Computed values

According to r2SCAN+rVV10//rev-vdW-DF2, the reaction H2O* + O* → 2 OH* on Si-terminated IrSi(011) (axes b < a < c) (remark: not checked against measurements) has a reaction energy with each species adsorbed separately of -2.09 eV.
According to r2SCAN+rVV10, HfBr₄ adsorbed on the clean Ru(0001) surface (coverage 0.99 per nm², intact) has a shortest bond from adsorbate Hf to surface Ru of 2.53 Å, a shortest bond from adsorbate Br to surface Ru of 2.66 Å and a largest Δr(Br–Hf) upon adsorption of 0.383 Å.